DFT results

1. tetragonal NaTmO2 (No. 141), (001) face, 10.3-Å-thick slab: PBE IP 3.9 eV
2. cubic HfZr3C4 (No. 221): PBE (remark: doubtful: it includes the strain energy of another functional's geometry) ΔH_mix relative to HfC (Fm-3m) and ZrC (Fm-3m) 1.969 meV per atom
3. tetragonal BaSrNb2O6 (No. 123), neutral point defect V(O) (site 2 of 3), 30-atom supercell, elemental reference states: MACE-MPA-0 (machine-learned potential) defect formation energy 5.5 eV
4. monoclinic Sn2GeSe6 (No. 12), nanosheet, 1-layer slab: PBE+D3(BJ) IP 5.8 eV
5. L12 trinickel silicide, neutral point defect V(Ni), 32-atom host supercell: TPSS (remark: doubtful) electronic density of states near the Fermi level (within about 0.4 eV) 0.555 states/eV per atom
6. monoclinic H4MnO2Br2 (No. 12): RPBE net spin moment 0.6 μB/atom
7. TiNbN2 (I41/amd), (001) surface, 10.7 Å film: optB86b-vdW workfunction 3.3 eV
8. rhombohedral magnesium indium selenide (No. 166), point defect Fe(Mg), 1-in-4 replacement: PET-OMat-S (machine-learned potential) (remark: doubtful: it includes the strain energy of another functional's geometry) ΔE_sub 2.8 eV
9. monoclinic Hf2V2CN3 (No. 12), (010) face, 6.1-Å-thick slab: PBEsol mean NN distance 2.021 angstrom, distance between the top and bottom atomic planes of the slab 4.746 angstrom, shortest interatomic contact 1.921 angstrom
10. tetragonal Cu2GaAlSe4 (No. 82): PBEsol unit-cell parameter a 5.569 angstrom, c-axis lattice parameter 11.05 angstrom
11. nickel monosilicide, slab model of the (100) surface, ≈10-Å-thick layer: PBE workfunction 4.8 eV
12. BiSbSe3, nanosheet, biaxially strained in-plane by +1.5%: HSE06 computed widest gap in the density of states around EF 1.060 eV, computed energy of the lowest unoccupied state relative to the highest occupied state 1.060 eV
13. Zr6C2PN (R3): PBE density 6.242 g/cc, mean NN distance 2.324 angstrom, unit-cell parameter a 5.900 angstrom, c-axis lattice parameter 16.32 angstrom, mean N–neighbor distance (6 nearest neighbors) 2.302 angstrom, mean P–neighbor distance (6 nearest neighbors) 2.525 angstrom
14. monoclinic AlB2N3 (No. 9), (010) face, 8.0-Å-thick slab: r2SCAN computed VBM–CBM gap 3.0 eV
15. trigonal InGaS2 (No. 164), nanosheet, 2-layer: HSE06@PBE computed VBM–CBM gap 2.4 eV
16. cubic ZrIn3N4 (No. 221): PBE polycrystalline shear wave velocity 2.889 km/s, ΘD (elastic) 408.1 K
17. Ga5AsSb4 (R3m): PBE (remark: doubtful) electronic density of states near the Fermi level (within about 0.4 eV) 0.034 states/eV per atom
18. rhombohedral Al2CTe (No. 160), (11-20) face, 10.8-Å-thick slab: PBE0 IP 5.3 eV
19. tetragonal SrAgNiAs2 (No. 119), (100) face, 8.5-Å-thick slab: PBE computed VBM–CBM gap 0.0 eV
20. CoO8I2 (R-3), sheet, 2 layers: rev-vdW-DF2 cleavage energy 0.2 J m-2
21. orthorhombic titanium monosilicide (No. 65), (010) face, 6.2-Å-thick slab: PBE (remark: doubtful: it includes the strain energy of another functional's geometry) surface energy 1.1 J m-2
22. orthorhombic iron tetraboride (No. 58), (010) face, 7.9-Å-thick slab: PBE (remark: doubtful) workfunction 5.8 eV
23. BiSb3Te6, point defect I(Te) (site 5 of 6) in a sheet, 1-in-12 replacement: PBEsol unit-cell parameter a 4.271 angstrom, b-axis lattice constant 7.550 angstrom, geometric thickness (center to center of the outermost atoms) 7.548 angstrom, average bond length at the dopant site (3 nearest neighbors) 3.234 angstrom, relative change in area per atom 2.496 %
24. trigonal LiBSe2 (No. 156): LDA (remark: doubtful: the gap is so narrow that the bands may be crossed or inverted) computed VBM–CBM gap 0.1 eV